r2SCAN meta-GGA run on intermetallic V4Ru5Zn in P4/mmm, no. 123 finished: unscreened Drude plasma energy = 3.82 eV, smallest principal value of unscreened ħω_p = 1.74 eV, energy of the lowest plasmon mode = 12.29 eV, total solar absorptance of an opaque surface = 38 %, VLT (10 nm film) = 9 %, energy width ΔE of the hyperbolic window = 0.00 eV
r2SCAN meta-GGA run on erbium copper germanide ErCu2Ge2 in I4/mmm, no. 139 finished: partial DOS of Er 5d states at EF per eV and Er atom = 0.35, partial DOS of Cu 3d states at EF per eV and Cu atom = 0.073, partial DOS of Ge 4s states at EF per eV and Ge atom = 0.015, partial DOS of Ge 4p states at EF per eV and Ge atom = 0.19
r2SCAN+rVV10 run on C18H12Br2N2Pd in P-1, no. 2 finished: theoretical bandgap energy = 1.80 eV
r2SCAN+U run on Sr5La5CuNi4O20 in P1, no. 1 finished: mean atoms-in-molecules (AIM) charge on Sr = 1.59 e, mean atoms-in-molecules (AIM) charge on La = 2.11 e, mean atoms-in-molecules (AIM) charge on Cu = 1.31 e, mean atoms-in-molecules (AIM) charge on Ni = 1.42 e, mean atoms-in-molecules (AIM) charge on O = -1.27 e